crystal	case	theory	remark	result
CCCHCHO* + O* -> CCCHCO* + OH* on Ir (100)	-	optB88-vdW//rev-vdW-DF2	the same calculation in rev-vdW-DF2 missed its lab check	E_act vs. separately adsorbed reactants 1.41 eV
reaction Ru(CH2CHCH2)2(cod)* + O* → Ru(CH2CHCH2)2* + cyclo[CH(O)CH2CH2CHCHCH2CH2CH]* on Ru(0001) precovered with 7.5 O per nm²	1.59 nm² cell, cod: 1,5-cyclooctadiene	rev-vdW-DF2	this method missed its lab check on clean surfaces' barriers; only an estimate, as no saddle converged	E_act vs. separately adsorbed reactants 3.72 eV
*NH₃ + *I → *NH₂ + *HI on ZrAl₃(110) (D0₂₃, Al-terminated)	-	RPBE//rev-vdW-DF2	-	E_act vs. separately adsorbed reactants 2.01 eV
H₂O* + Cl* → HCl* + OH* over Mo(110) at an Cl precoverage of 8.9 per nm²	1.12 nm² of surface per periodic cell	RPBE//rev-vdW-DF2	the layer rearranges into a higher form than its reference, and a lower one may exist	E_act vs. separately adsorbed reactants 0.84 eV; reverse E_a relative to isolated adsorbed products 1.11 eV
surface step Al(CH₃)₂Cl₂* + RuCl₃* → Ru(CH₃)Cl₃* + Al(CH₃)Cl₂* on the Al/Ru-terminated (110) face of RuAl	-	rev-vdW-DF2	this method missed its lab check; a bond is so stretched that an adsorbate may be little more than its pieces; close to its periodic image, so may depend on the cell's size; only an estimate, as no saddle converged	E_act vs. separately adsorbed reactants 0.06 eV
reaction HfCpN* + H* → HfN* + CpH* on Hf/N-terminated HfN(100)	-	rev-vdW-DF2	this method missed its lab check; the saddle is only one stage's, and another may be higher; DFT didn't follow the whole path	E_act vs. separately adsorbed reactants 2.10 eV
the reaction Rh(Me-amd)(CO)2* + H* → Rh(CO)2* + HMe-amd* on Rh(111) precovered with 10.2 H per nm²	1.57 nm² cell, HMe-amd: N,N'-dimethylacetamidine, Me-amd: N,N'-dimethylacetamidinate	r2SCAN+rVV10//rev-vdW-DF2	the same calculation in rev-vdW-DF2 missed its lab check on clean surfaces' barriers; a ligand is bound by another atom than usual; the barrier may be far too high, as the path may not begin at the reactant's lowest pose; DFT didn't follow the whole path; the slab's lower magnetic state isn't used	E_act vs. separately adsorbed reactants 1.26 eV
reaction Ni(Me-amd)* + H* → Ni* + HMe-amd* on Ni/Si-terminated NiSi(010) (axes b < a < c)	HMe-amd: N,N'-dimethylacetamidine, Me-amd: N,N'-dimethylacetamidinate	rev-vdW-DF2	this method missed its lab check; the saddle is only one stage's, and another may be higher; DFT didn't follow the whole path	E_act vs. separately adsorbed reactants 1.23 eV